V₂Ag₃Zn (space group P4/mmm) by PET-OMAD-S (machine-learned potential) (remark: not the ground state) => K0 142 GPa
NaLi₂Nb₃O₆ (space group Cm) by r²SCAN+D3(BJ)-ATM (remark: doubtful: it includes the strain energy of another functional's geometry) => energy of mixing ΔE_mix (reference states: LiNbO₂ and NaNbO₂, both in space group R3m) 21.99 meV atom⁻¹
kesterite Ag₂ZnSiS₄ by HISS (remark: without LO-TO splitting) => highest phonon wavenumber at q = 0 (without LO–TO splitting) 523 cm⁻¹
HfRhCuSi₂ (space group I4̄m2) by HSE06 (remark: doubtful: it includes the strain energy of another functional's geometry) => heat of formation -0.77 eV atom⁻¹
Sc₂SbAsSe₆ (space group Pm) by PBEsol => volume per atom 25.0 Å^3/atom
ordered Hf₀.₇₅Zr₀.₂₅S₂ (space group P3̄m1) by rVV10 => heat of formation -1.70 eV atom⁻¹
Ti₆GeSi₂ (space group P6̄2m) by PBEsol => heat of formation -0.71 eV atom⁻¹
Ti₄Fe (space group I4/m) by PBEsol => volume per atom 14.8 Å^3/atom